Computed values

antipolar orthorhombic Pbca ZrO2 with an uncompensated oxygen-vacancy concentration of 1.56% of O sites, sharing the in-plane lattice of the polar phase's (001) film at 0% biaxial strain, in the orientation where its own energy is lowest, Zr32O63 computational cell by r2SCAN+rVV10 => average effective coordination number of Zr 6.7, average bond length lav of Zr 2.148 Å, average effective coordination number of O 3.4, average bond length lav of O 2.146 Å